Calculated properties

According to r2SCAN, silicon on the arsenic site (9-fold site) in CaRh6As4 (P-6m2) (1/12 substitution) has a substitution energy of -1.22 eV.